{"compound": "Ca-Ag-Ga compound CaAg6Ga2", "space_group": "No. 123", "system": "(112) face", "method": "RPBE", "RPBE-calculated nitrogen adsorption energy ΔE_N* [eV]": 0.27}
{"compound": "Sc4As3Te", "space_group": "No. 65", "system": "(010) face", "method": "RPBE", "RPBE-calculated nitrogen adsorption energy ΔE_N* [eV]": 0.76}
{"compound": "magnesium platinum boride Mg8Pt4B", "space_group": "No. 227", "system": "(111) face", "method": "RPBE", "RPBE-calculated nitrogen adsorption energy ΔE_N* [eV]": -0.18}
{"compound": "Ca-Mg-Zn compound Ca2Mg2Zn15", "space_group": "No. 166", "system": "(0001) face", "method": "RPBE", "remark": "relaxed again to a volume 9% larger than its try's", "RPBE-calculated nitrogen adsorption energy ΔE_N* [eV]": -0.13}
{"compound": "LuPb2", "space_group": "I4/mmm", "system": "(001) surface", "method": "RPBE", "remark": "relaxed again to a c axis 8% longer than its try's", "RPBE-calculated nitrogen adsorption energy ΔE_N* [eV]": -0.69}
{"compound": "barium palladium silicide BaPdSi", "space_group": "No. 198", "method": "RPBE", "RPBE-calculated nitrogen adsorption energy ΔE_N* [eV]": -0.57}
{"compound": "Ca-Ag-Bi compound CaAgBi", "space_group": "No. 186", "method": "RPBE", "remark": "+1.25 eV on another face", "RPBE-calculated nitrogen adsorption energy ΔE_N* [eV]": 1.54}
{"compound": "Ca-Zn-Ga compound Ca2Zn3Ga", "space_group": "No. 8", "method": "RPBE", "remark": "relaxed again to a volume 8% larger than its try's", "RPBE-calculated nitrogen adsorption energy ΔE_N* [eV]": -0.27}
{"compound": "nickel selenide Ni2Se", "space_group": "No. 63", "system": "(010) face", "method": "RPBE", "RPBE-calculated nitrogen adsorption energy ΔE_N* [eV]": 1.54}
{"compound": "Sr-Pd compound Sr2Pd3", "space_group": "No. 64", "system": "(010) face", "method": "RPBE", "RPBE-calculated nitrogen adsorption energy ΔE_N* [eV]": 1.22}
{"compound": "layered perovskite Sr2VO4", "system": "(001) face, slab: large", "method": "RPBE", "RPBE-calculated nitrogen adsorption energy ΔE_N* [eV]": 3.02}
{"compound": "antiperovskite Pr3InN", "system": "(100) face", "method": "RPBE", "RPBE-calculated nitrogen adsorption energy ΔE_N* [eV]": -1.36}
{"compound": "Sc5AsS4", "space_group": "No. 12", "method": "RPBE", "RPBE-calculated nitrogen adsorption energy ΔE_N* [eV]": 0.73}
{"compound": "La4Ir2Br", "space_group": "R-3m", "system": "(0001) surface", "method": "RPBE", "RPBE-calculated nitrogen adsorption energy ΔE_N* [eV]": -0.61}
{"compound": "MnCuAl2", "space_group": "P4/mmm", "system": "(102) surface", "method": "RPBE", "RPBE-calculated nitrogen adsorption energy ΔE_N* [eV]": -0.29}
{"compound": "lithium scandium telluride LiSc3Te4", "space_group": "No. 139", "system": "(100) face", "method": "RPBE", "RPBE-calculated nitrogen adsorption energy ΔE_N* [eV]": 0.21}
{"compound": "Hf-Nb-Ga compound Hf3Nb2Ga3", "space_group": "No. 193", "system": "slab: large", "method": "RPBE", "remark": "−2.71 eV and −3.33 eV on other faces", "RPBE-calculated nitrogen adsorption energy ΔE_N* [eV]": -1.78}
{"compound": "uranium germanide U3Ge", "space_group": "No. 221", "system": "(111) face", "method": "RPBE", "RPBE-calculated nitrogen adsorption energy ΔE_N* [eV]": -2.55}